{"compound": "Si(100)-(2×1), with one NH2 and one H on each dimer, and every NH2 on the same side of the row", "system": "F atom (bonded to Si of the surface; one of 2 alike) of reacted SF6 (split into F4S (with no bond to the surface) and 2 × F (on Si)), coverage 0.85 per nm²", "method": "PBEsol ΔSCF on r2SCAN+rVV10 geometries", "remark": "its lab check passed, but had no case like this; other products may be lower", "EB(F 1s) (adsorbate-free surface E_vac = 0, calibrated to one experimental line) [eV]": 689.81}
{"compound": "amorphous indium gallium zinc oxide with an atomic ratio of In:Ga:Zn = 5:1:3", "system": "In atom (bonded to 5 O; to 6 O without the defect; 1.85 Å from the defect) at an O vacancy (charge 0; the missing O was bonded to 4 In; nearest metals In at 1.8 Å, In at 1.9 Å, In at 1.9 Å, In at 3.6 Å and In at 3.7 Å)", "method": "LAK on r2SCAN geometries", "remark": "such values missed their lab check, which had only other elements; a learned potential made the glass", "indium-115 quadrupolar coupling C_Q [MHz]": -241}
{"compound": "Al(C2H5)2I adsorbed on the Al-terminated θ-CuAl2(001) surface", "method": "optB88-vdW//rev-vdW-DF2", "remark": "the same calculation in rev-vdW-DF2 missed its lab check on binding energies", "harmonic free energy of adsorption at 10 Pa and 300 °C [eV]": -0.03, "harmonic free energy of adsorption at 10 Pa and 400 °C [eV]": 0.23}
{"compound": "adsorbate-free W(110)", "system": "surface W atom (bonded to H and 10 W, and to C of the adsorbate; level with the adsorbate-free surface's top heavy atom; one of 2 alike) beside intact adsorbed MgCp2, adsorbed at an areal density of 0.88/nm²", "method": "r2SCAN ΔSCF on r2SCAN+rVV10 geometries", "remark": "its lab check passed, but had no case like this; partly dissociated, with a bond stretched by over 18%", "binding energy of the W 4f7/2 photoemission line (zero at the Fermi level, calibrated using one measured line) [eV]": 31.08, "W 4f7/2 binding energy shift relative to the substrate peak [eV]": -0.31, "initial-state component of the W 4f7/2 binding energy shift with respect to the substrate line [eV]": -0.18, "final-state contribution to the W 4f7/2 core-level shift relative to the substrate peak [eV]": -0.13}
{"compound": "amorphous In-Zn mixed oxide with a molar In-to-Zn ratio of 2:1", "system": "O atom (neighbours Zn at 1.92 Å (which has 3 O), In at 2.14 Å (6 O), In at 2.16 Å (4 O), Zn at 2.16 Å (4 O); 2.55 Å from the defect) at an O vacancy with one H 2.6 Å away (charge 0; as H on metal; the missing O was bonded to 3 In and 1 Zn; the metals nearest to the vacant site are In at 1.8 Å, Zn at 1.9 Å, In at 2.2 Å, In at 2.7 Å and In at 3.4 Å)", "method": "HSE06 on r2SCAN geometries", "remark": "not checked against measurements; a learned potential made the glass; the structure isn't a minimum in HSE06; it may ionize in a larger cell; this form is never the stable one in HSE06", "isotropic hyperfine interaction constant of the ¹⁷O nucleus [MHz]": -38.3, "smallest-magnitude principal value of the ¹⁷O hyperfine tensor [MHz]": -29.6, "principal value of A(¹⁷O) with the second-largest magnitude [MHz]": -29.8, "largest-magnitude principal component of the oxygen-17 hyperfine interaction [MHz]": -55.6}
{"compound": "N on O's site with added F near the interface of amorphous Al2O3 on amorphous InGaZnO4", "system": "0.2 Å into the amorphous InGaZnO4 from interface 1", "method": "r2SCAN", "remark": "one site in one model; includes a wider rearrangement of the stack; its depth differs with its charge; not checked against measurements", "ΔE_pass relative to F2 molecules, EF at mid-gap of a-InGaZnO4 (negative = exothermic) [eV]": -3.52, "passivation reaction energy with HF as source and 1/2 H2 as by-product, EF at mid-gap of amorphous InGaZnO4 (negative if exothermic) [eV]": -0.70}
{"compound": "adsorbate-free Mo(110)", "system": "band of the rock of CH3 bonded to Mo and Si (the 3rd highest in wavenumber of 3 such; one mode per cell) at the reacting site after the step SiMe3(NMe2) → SiMe3* + NMe2*, slab model with a cell area of 1.1 nm²", "method": "r2SCAN+rVV10", "remark": "such values missed their lab check in r2SCAN+rVV10; the product may have lower forms", "band position (harmonic approximation) [cm-1]": 708, "ω_harm (D in place of H) [cm-1]": 534}
{"compound": "Ni at the (21-31) twin boundary in hcp Ru", "system": "substituting for Ru 3.5 Å from the boundary plane, one solute atom per 0.93 nm²", "method": "r2SCAN", "remark": "this method missed its lab check", "segregation energy from substitutional solution in bulk ruthenium (negative when the solute is bound) [eV]": -0.28}